Simulation summary

Task: estimate the MACE-MPA-0 (machine-learned potential) result for Na2 Nb1 O6 Ta1 (Imm2, no. 44).
Answer: volume 12.9 A^3/atom

Task: estimate the PET-OMat-S (machine-learned potential) result for ZnPtAs (F-43m).
Answer: enthalpy of formation -0.34 eV atom⁻¹

Task: estimate the DFT-LDA result for In1 Sb1 (uniaxial [110] strain of +1.2%).
Answer: frequency of the lowest Γ-point optical mode (negative values denote imaginary frequencies) 176.8 cm^-1

Task: estimate the SCAN result for Al3 In2 Rh1 Y3 (P$\bar{6}$2m, no. 189) (remark: doubtful).
Answer: average DOS within approximately ±0.2 eV of the Fermi level 0.371 states/eV per atom